First-principles data

amorphous In-Ga-Zn oxide (In:Ga:Zn = 4:1:1), O atom (bonded to 1 In, 1 Ga and 1 Zn; 3.97 Å from the defect) at interstitial H (charge -1; as H on metal; nearest metals In at 1.9 Å, In at 2.0 Å, In at 2.7 Å, In at 2.9 Å and In at 3.5 Å) by r2SCAN (remark: not checked against measurements; a learned potential made the glass; usually not the lowest form at this charge; without the cell's charged background, about 0.2 eV higher per unit of positive charge; with the core hole its sign may differ) -> initial-state O 1s binding energy relative to the average for oxygen in the defect-free film 0.23 eV, initial-state O 1s core-level binding energy shift relative to the same atom in the defect-free structure -0.11 eV
amorphous In-Ga oxide (In:Ga = 2:1), O atom (bonded to 2 In and 2 Ga; 2.90 Å from the defect) at an O vacancy holding one H (charge -1; as H on metal; the missing O was bonded to 1 In and 2 Ga; nearest metals Ga at 1.7 Å, Ga at 1.9 Å, In at 1.9 Å, In at 3.2 Å and In at 3.3 Å) by r2SCAN (remark: not checked against measurements; a learned potential made the glass; it may ionize in a larger cell; metals trap two of the electrons, and in HSE06 such forms are almost never as stable as charge +1; without the cell's charged background, about 0.2 eV higher per unit of positive charge; with the core hole its sign may differ) -> initial-state O 1s binding energy relative to the average for oxygen in the defect-free film 0.01 eV, initial-state O 1s core-level binding energy shift relative to the same atom in the defect-free structure 0.17 eV
amorphous In-Ga oxide (In:Ga = 1:5), O atom (bonded to 3 Ga; 2.50 Å from the defect) at an O vacancy with two H 3.9 and 4.1 Å away (charge 0; as two H on metals; the missing O was bonded to 3 Ga; the metals nearest to the vacant site are Ga at 2.1 Å, Ga at 2.1 Å, Ga at 2.8 Å, Ga at 2.9 Å and Ga at 2.9 Å) by r2SCAN (remark: not checked against measurements; a learned potential made the glass; includes a lasting rearrangement of the glass; with the core hole its sign may differ) -> initial-state O 1s binding energy relative to the average for oxygen in the defect-free film -0.23 eV, initial-state O 1s core-level binding energy shift relative to the same atom in the defect-free structure -0.28 eV
amorphous In-Ga-Zn oxide (In:Ga:Zn = 3:2:1), O atom (bonded to 1 In, 1 Ga and 1 Zn; to 2 In, 1 Ga and 1 Zn without the defect; 3.48 Å from the defect) at interstitial H (charge -1; as a hydroxyl; nearest metals Ga at 2.4 Å, Ga at 2.5 Å, In at 2.6 Å, In at 2.9 Å and Ga at 3.3 Å) by r2SCAN (remark: not checked against measurements; a learned potential made the glass; metals trap two of the electrons, and in HSE06 such forms are almost never as stable as charge +1; without the cell's charged background, about 0.2 eV higher per unit of positive charge; with the core hole its sign may differ) -> initial-state O 1s binding energy relative to the average for oxygen in the defect-free film -0.08 eV, initial-state O 1s core-level binding energy shift relative to the same atom in the defect-free structure -0.20 eV
amorphous In-Ga-Zn-O (In:Ga:Zn = 10:1:1), O atom (of a hydroxyl; neighbours In at 2.19 Å (which has 6 O), In at 2.20 Å (4 O); H at 0.992 Å; 0.99 Å from the defect) at interstitial H (charge -1; as a hydroxyl; nearest metals In at 2.7 Å, In at 2.8 Å, In at 2.8 Å, In at 3.0 Å and In at 3.0 Å) by r2SCAN (remark: not checked against measurements; a learned potential made the glass; metals trap two of the electrons, and in HSE06 such forms are almost never as stable as charge +1; includes a lasting rearrangement of the glass; without the cell's charged background, about 0.2 eV higher per unit of positive charge; with the core hole its sign may differ) -> initial-state O 1s binding energy relative to the average for oxygen in the defect-free film -0.07 eV, initial-state O 1s core-level binding energy shift relative to the same atom in the defect-free structure -0.72 eV
amorphous In-Ga-Zn-O (In:Ga:Zn = 5:1:6), O atom (bonded to 2 In and 2 Zn; 3.22 Å from the defect) at an O vacancy with one H 2.6 Å away (charge -1; as H on metal; the missing O was bonded to 2 In and 2 Zn; the metals nearest to the vacant site are In at 1.6 Å, In at 1.9 Å, Zn at 2.6 Å, Zn at 2.7 Å and Zn at 2.9 Å) by r2SCAN (remark: not checked against measurements; a learned potential made the glass; it may ionize in a larger cell; metals trap two of the electrons, and in HSE06 such forms are almost never as stable as charge +1; without the cell's charged background, about 0.2 eV higher per unit of positive charge; with the core hole its sign may differ) -> initial-state O 1s binding energy relative to the average for oxygen in the defect-free film -0.02 eV, initial-state O 1s core-level binding energy shift relative to the same atom in the defect-free structure 0.03 eV
amorphous In-Zn-O with In:Zn = 1:3, O atom (bonded to 2 In and 2 Zn; 3.28 Å from the defect) at an O vacancy with one H 2.2 Å away (charge -1; as H on metal; the missing O was bonded to 1 In and 3 Zn; the metals nearest to the vacant site are Zn at 1.6 Å, In at 1.9 Å, Zn at 2.1 Å, Zn at 2.2 Å and Zn at 3.2 Å) by r2SCAN (remark: not checked against measurements; a learned potential made the glass; the structure isn't a minimum in HSE06; it may ionize in a larger cell; metals trap two of the electrons, and in HSE06 such forms are almost never as stable as charge +1; without the cell's charged background, about 0.2 eV higher per unit of positive charge; with the core hole its sign may differ) -> initial-state O 1s binding energy relative to the average for oxygen in the defect-free film -0.21 eV, initial-state O 1s core-level binding energy shift relative to the same atom in the defect-free structure -0.20 eV
amorphous In-Ga-Zn-O (In:Ga:Zn = 5:1:3), O atom (bonded to 2 In and 1 Ga; 2.79 Å from the defect) at interstitial H (charge +1; as a hydroxyl; nearest metals Zn at 2.4 Å, Ga at 2.4 Å, In at 2.4 Å, In at 2.5 Å and Zn at 2.6 Å) by r2SCAN (remark: not checked against measurements; a learned potential made the glass; without the cell's charged background, about 0.2 eV higher per unit of positive charge; with the core hole its sign may differ) -> initial-state O 1s binding energy relative to the average for oxygen in the defect-free film 0.06 eV, initial-state O 1s core-level binding energy shift relative to the same atom in the defect-free structure 0.03 eV
amorphous In-Ga-Zn oxide (In:Ga:Zn = 1:2:1), O atom (bonded to 2 Ga and 2 Zn; 2.80 Å from the defect) at an O vacancy holding two H (charge 0; as two H on metals; the missing O was bonded to 2 Ga and 1 Zn; nearest metals Ga at 1.7 Å, Zn at 2.6 Å, Ga at 2.6 Å, Ga at 3.1 Å and Ga at 3.1 Å) by r2SCAN (remark: not checked against measurements; a learned potential made the glass; includes a lasting rearrangement of the glass; with the core hole its sign may differ) -> initial-state O 1s binding energy relative to the average for oxygen in the defect-free film -0.25 eV, initial-state O 1s core-level binding energy shift relative to the same atom in the defect-free structure -0.59 eV
amorphous In-Zn-O with In:Zn = 5:1, O atom (neighbours In at 2.06 Å (which has 5 O), In at 2.10 Å (5 O), In at 2.15 Å (6 O)), defect-free, melt-quenched sample 3 by r2SCAN (remark: not checked against measurements; a learned potential made the glass) -> initial-state O 1s binding energy relative to the average for oxygen in the defect-free film -0.10 eV
amorphous Ga-Zn oxide (Ga:Zn = 1:1), O atom (bonded to 3 Ga; 3.06 Å from the defect) at an O vacancy with one H 2.8 Å away (charge -1; as H on metal; the missing O was bonded to 2 Ga and 1 Zn; the metals nearest to the vacant site are Ga at 1.5 Å, Zn at 1.9 Å, Ga at 2.1 Å, Zn at 3.3 Å and Ga at 3.4 Å) by r2SCAN (remark: not checked against measurements; a learned potential made the glass; metals trap two of the electrons; without the cell's charged background, about 0.2 eV higher per unit of positive charge; with the core hole its sign may differ) -> initial-state O 1s binding energy relative to the average for oxygen in the defect-free film -0.03 eV, initial-state O 1s core-level binding energy shift relative to the same atom in the defect-free structure -0.90 eV
amorphous Ga-Zn oxide (Ga:Zn = 1:2), O atom (bonded to 2 Ga and 1 Zn; to 2 Ga and 2 Zn without the defect; 2.55 Å from the defect) at interstitial H (charge +1; as a hydroxyl; nearest metals Ga at 2.5 Å, Zn at 2.6 Å, Zn at 2.7 Å, Ga at 2.8 Å and Zn at 3.0 Å) by r2SCAN (remark: not checked against measurements; a learned potential made the glass; includes a lasting rearrangement of the glass; without the cell's charged background, about 0.2 eV higher per unit of positive charge; with the core hole its sign may differ) -> initial-state O 1s binding energy relative to the average for oxygen in the defect-free film -0.07 eV, initial-state O 1s core-level binding energy shift relative to the same atom in the defect-free structure -0.14 eV
glassy In₂O₃, O atom (bonded to 4 In; 2.52 Å from the defect) at an O vacancy holding one H (charge -1; as H on metal; the missing O was bonded to 4 In; nearest metals In at 1.9 Å, In at 2.2 Å, In at 2.4 Å, In at 2.4 Å and In at 3.4 Å) by r2SCAN (remark: not checked against measurements; a learned potential made the glass; it may ionize in a larger cell; metals trap two of the electrons, and in HSE06 such forms are almost never as stable as charge +1; includes a lasting rearrangement of the glass; without the cell's charged background, about 0.2 eV higher per unit of positive charge; with the core hole its sign may differ) -> initial-state O 1s binding energy relative to the average for oxygen in the defect-free film -0.32 eV, initial-state O 1s core-level binding energy shift relative to the same atom in the defect-free structure 0.19 eV
amorphous In-Ga-Zn-O (In:Ga:Zn = 3:1:2), O atom (of a hydroxyl; neighbours Ga at 1.83 Å (which has 4 O), In at 2.19 Å (6 O); H at 0.973 Å; 0.97 Å from the defect) at interstitial H (charge -1; as a hydroxyl; nearest metals Ga at 2.3 Å, In at 2.6 Å, In at 2.8 Å, In at 2.8 Å and Ga at 3.0 Å) by r2SCAN (remark: not checked against measurements; a learned potential made the glass; it may ionize in a larger cell; metals trap two of the electrons, and in HSE06 such forms are almost never as stable as charge +1; without the cell's charged background, about 0.2 eV higher per unit of positive charge; with the core hole its sign may differ) -> initial-state O 1s binding energy relative to the average for oxygen in the defect-free film 0.57 eV, initial-state O 1s core-level binding energy shift relative to the same atom in the defect-free structure 0.45 eV
glassy InGaZnO₄, O atom (of a hydroxyl; neighbours In at 2.21 Å (which has 6 O), In at 2.22 Å (6 O), Ga at 2.23 Å (5 O); H at 0.965 Å; 0.96 Å from the defect) at interstitial H (charge +1; as a hydroxyl; nearest metals Ga at 2.6 Å, In at 2.7 Å, In at 2.7 Å, Ga at 3.0 Å and Zn at 3.4 Å) by r2SCAN (remark: not checked against measurements; a learned potential made the glass; includes a lasting rearrangement of the glass; without the cell's charged background, about 0.2 eV higher per unit of positive charge; with the core hole its sign may differ) -> initial-state O 1s binding energy relative to the average for oxygen in the defect-free film 0.38 eV, initial-state O 1s core-level binding energy shift relative to the same atom in the defect-free structure 0.91 eV
amorphous In-Ga-Zn-O (In:Ga:Zn = 2:3:1), O atom (bonded to 1 In and 2 Ga; 2.77 Å from the defect) at an O vacancy (charge 0; the missing O was bonded to 2 In and 2 Ga; nearest metals Ga at 1.6 Å, In at 2.0 Å, In at 2.2 Å, Ga at 2.2 Å and Zn at 3.5 Å) by r2SCAN (remark: not checked against measurements; a learned potential made the glass; with the core hole its sign may differ) -> initial-state O 1s binding energy relative to the average for oxygen in the defect-free film -0.29 eV, initial-state O 1s core-level binding energy shift relative to the same atom in the defect-free structure 0.24 eV